First-principles data

| formula | symmetry | theory | remark | ΔE_mix vs. Amm2 In2AlBAs4 and Amm2 In2AlBSb4 [meV/atom] |
|---|---|---|---|---|
| monoclinic In4Al2B2SbAs7 | No. 8 | DFT (LDA) | doubtful: it includes the strain energy of another functional's geometry | 14.98 |